DFT results

rock-salt TaC (Fm-3m), (001) surface, 11.1 Å film by DFT-LDA (remark: doubtful: it includes the strain energy of another functional's geometry) → surface energy 2.05 J/m2; vs experiment: TaC (phase not stated): mean surface energy 1.29 J/m² (1373 K)
PtCuAl intermetallic (P-3m1, #164), (11-20)-oriented surface, thickness t = 8.5 Å by MACE-MPA-0 (machine-learned potential) → surface energy 1.17 J/m2
Cd4HgS3Te2(010) surface (Cm, #8), thickness t = 6.5 Å by PET-OMat-S (machine-learned potential) → surface energy 0.25 J/m2
tantalum nickel silicide (TaNiSi) (Pnma, #62), (100)-oriented surface, thickness t = 6.2 Å by MACE-MPA-0 (machine-learned potential) → surface energy 2.95 J/m2
BaSrSi (F-43m), (110) surface, 10.9 Å film by r²SCAN → surface energy 0.54 J/m2
Sc4BBr3Cl2 (C2/m), (010) surface, 7.2 Å film by GGA-PBEsol → surface energy 0.94 J/m2
titanium cobalt germanide (TiCoGe) (P6_3mc, #186), (10-10)-oriented surface, thickness t = 13.7 Å by HSE (remark: doubtful: it includes the strain energy of another functional's geometry) → surface energy 2.52 J/m2
IrRh2Al3 intermetallic (P4/mmm, #123), (101)-oriented surface, thickness t = 11.3 Å by HSE (remark: doubtful: it includes the strain energy of another functional's geometry) → surface energy 2.58 J/m2
MnFePdNi intermetallic (P3m1, #156), (11-20)-oriented surface, thickness t = 7.7 Å by SevenNet-0 (machine-learned potential) → surface energy 1.51 J/m2
La2CoSi (R3m), (11-20) surface, 4.0 Å film by HSE (remark: doubtful: it includes the strain energy of another functional's geometry) → surface energy 0.91 J/m2
Ti3Pd7 intermetallic (C2/m, #12), (100)-oriented surface, thickness t = 20.6 Å by MEAM (force field) → surface energy 2.56 J/m2
InAl3AsSb3(010) surface (Cm, #8), thickness t = 4.3 Å by DFT-LDA (remark: doubtful: it includes the strain energy of another functional's geometry) → surface energy 0.55 J/m2